Computed values

When LiRuB [Fdd2, no. 43] is calculated with r²SCAN, the cell volume per atom is 12.0 Å3/atom. When Rb2NiAuF6 [P4/mmm] is calculated with r²SCAN+U, the magnetization M is 0.00 μB/atom.